Crystal	Space group	Case	Functional	Remark	Result
monoclinic ZrSn₂S₆	C2/m	-	HSE06@PBE	-	theoretical energy gap 1.56 eV
LiFeSSe	P3m1	(11-20) surface, 7.0 Å film	r2SCAN	doubtful	electron work function 4.82 eV
(100) orthorhombic MgCd₂S₃ surface	Pmn2₁	8.2 Å thick layer	r2SCAN	-	surface formation energy 0.52 J/m²
PtNiGe2	Pmn21	(100) surface, 5.5 Å film	optB88-vdW	-	total DOS at the Fermi energy 0.648 states/eV per atom
GeTe	P63/mmc	(10-10) surface, 11.0 Å film	PBEsol	-	surface formation energy 0.37 J/m²
WC-type NbN	P-6m2	-	rev-vdW-DF2	-	density of states N(E) averaged over approximately E_F ± 0.2 eV 0.123 states/eV per atom
cubic Si₄GeC₃	P4̄3m	point defect B_Ge, 1 in every 4 substituted	PBEsol	doubtful	density of states N(E) averaged over approximately E_F ± 0.4 eV 0.171 states/eV per atom
ScAlSe3	P3m1	-	LDA	-	electron effective mass m* 0.53 m₀